According to r2SCAN, an AgZn4Pd2AuO8(021) slab [Pmmm] has a WF of 5.2 eV.

According to r²SCAN+rVV10, a CsSr2As(0001) slab [R-3m] has a WF of 1.8 eV.

At the r2SCAN level, a UCo(100) slab [I213] (no spin) shows a WF of 4.1 eV.

According to r2SCAN, the (100) surface of Nb2B [P42/mnm] has a WF of 4.5 eV.

At the r2SCAN level, a Cu7SnS8(110) slab [F-43m] shows a WF of 5.7 eV.

At the r2SCAN level, the (111) surface of Pd5TlAs [P4/mmm] shows a WF of 4.7 eV.

According to r2SCAN, a V3B8(11-3) slab [C2/m] has a WF of 4.7 eV.

At the PBEsol level, a HfZnGa2(114) slab [I4/mmm] shows a WF of 4.2 eV.

At the r2SCAN level, a LuNiSi(101) slab [Pnma] (no spin) shows a WF of 3.1 eV.

According to r2SCAN, the (10-10) surface of HfTaCN [P-3m1] has a WF of 3.3 eV.

At the r2SCAN level, a CoNi2Si6(101) slab [Immm] (no spin) shows a WF of 4.9 eV.

At the r2SCAN level, a TiRuO4(111) slab [P21/c] shows a WF of 6.0 eV.

According to r2SCAN, a Mn2NiBe(312) slab [P4/nmm] has a WF of 4.0 eV.

According to r2SCAN, a Cr3Tc2C4(10-13) slab [P63/mmc] (no spin) has a WF of 4.8 eV.

According to r2SCAN, a FeGa3(111) slab [P42/mnm] (no spin) has a WF of 4.3 eV.

At the r2SCAN level, the (101) surface of RbBa3O2 [P21/m] shows a WF of 2.3 eV.

According to PBEsol, a W2ReTc(110) slab [Fm-3m] has a WF of 5.0 eV.

At the r2SCAN level, a Sc2B2O(01-15) slab [R-3m] shows a WF of 3.0 eV.

At the r2SCAN level, a MgTaN2(10-13) slab [P63/mmc] shows a WF of 3.6 eV.

At the r2SCAN level, a Ti3InN(011) slab [Cmcm] shows a WF of 3.9 eV.

At the r2SCAN level, a Heusler Ru2TaAl(331) slab [Fm-3m] shows a WF of 4.5 eV.

According to PBEsol, a Hf2B2N(01-18) slab [R-3m] has a WF of 4.0 eV.

At the r2SCAN level, a Nb8InSb(01-18) slab [R-3m] shows a WF of 3.4 eV.

At the r²SCAN+rVV10 level, an Y3C(011) slab [Immm] shows a WF of 3.1 eV.